First-principles data

amorphous InGaZnO4 (cooled at 270 K/ps), Zn atom (bonded to 4 O; 2.03 Å from the defect) at an O vacancy (charge +2; the missing O was bonded to 1 In, 1 Ga and 1 Zn; nearest metals Zn at 2.0 Å, In at 2.3 Å, Ga at 2.5 Å, Zn at 3.1 Å and In at 3.3 Å)
functional: r²SCAN
remark: not checked against measurements; a learned potential made the glass; without the cell's charged background, about 0.2 eV higher per unit of positive charge; with the core hole its sign may differ
initial-state Zn 1s core-level shift (CLS) from the mean Zn binding energy in the defect-free film: 0.25 eV
Zn 1s binding energy shift without final-state effects, relative to the same atom in the absence of the defect: 0.49 eV